crystal; symmetry; system; method; remark; result; experimental value
B3N2P; Imm2; (100) surface, 4.1 Å film; HSE06@PBE; -; calculated smallest valence-to-conduction band gap at the same k-point 1.195 eV; -
Mo₃VS₂Te₆; #25; Bi_Te defect (next to 2 Mo and 1 V), 8.33% Bi; LDA; doubtful: the average over energy may be far from the value at the Fermi level itself, and can even change the other way; density of states N(E) averaged over approximately EF ± 0.4 eV 0.366 states/eV per atom; -
rhodium nickel arsenide RhNiAs; #129; (100) facet, 3.6 Å film; PBEsol; -; E_surf 1.7 J m-2; -
BiSb₅Se₉; -; freestanding sheet; optB88-vdW; -; formation energy from the elements -0.2 eV per atom; -
strontium hafnium zirconium oxide Sr₂HfZrO₆; #87; -; LDA; -; conduction-band effective mass 0.65 m_e; -
ZnRh₂O₄ spinel; -; V_Rh⁰ defect, 56-atom cell; r2SCAN; -; "net μ_spin per cell 1 Bohr magnetons; largest atomic spin magnetic moment 0.087 Bohr magnetons"; -
titanium palladium silicide TiPdSi₂; #11; (010) facet, 3.5 Å film; PBE; -; density of states N(E) averaged over approximately EF ± 0.2 eV 0.740 states/eV per atom; -
indium gallium aluminum phosphide InGaAlP₃; #8; -; HSE06@PBE; -; calculated energy band gap 2.2 eV; -
titanium chromium nitride TiCrN₂; #123; -; PBE; doubtful: it includes the strain energy of another functional's geometry; formation energy from the elements -1.3 eV per atom; -
nickel copper antimonide Ni₃Cu₃Sb₂; #115; Ge_Sb defect (next to 8 Cu and 4 Ni), 1 in 8; PET-MAD-S 1.6 (machine-learned potential); -; substitutional energy -0.3 eV; -
Ti₂RuCN₂; #44; -; MACE-MPA-0 (machine-learned potential); -; cell volume per atom 9 A^3/atom; -
SnSiO4; Cmmm; (010) surface, 12.9 Å film; PBEsol; -; calculated energy band gap 1.5 eV; -
TaNbCN; #160; V_C⁰ defect, 28-atom cell; LDA; -; "average nearest-neighbor outward relaxation at the defect site -0.024 angstrom; maximum atomic displacement in the host lattice 0.055 angstrom"; -
Ag; #225; (001) facet, 12.2 Å film; r2SCAN; -; work function 4.2 eV; work function 4.64 eV (fcc, single crystal, (001) face)
Sn₃S₂Se₄; #146; freestanding sheet, 2 layers; HSE06@PBE; doubtful; E_vac − E_CBM 5.2 eV; -
InAlPAs; #156; (11-20) facet, 8.2 Å film; r²SCAN+D3(BJ); doubtful: it includes the strain energy of another functional's geometry; E_surf 0.8 J m-2; -